BEEF-vdW run on CoHf2Si2 in C2/m, (001) plane strained biaxially by +1.5% finished: density of states within about 0.2 eV of the Fermi level = 0.663 states/eV per atom
vdW-DF3-opt2 run on AgCu2I4 in P-42m, (110) plane strained biaxially by +2% finished: density of states within about 0.2 eV of the Fermi level = 0.793 states/eV per atom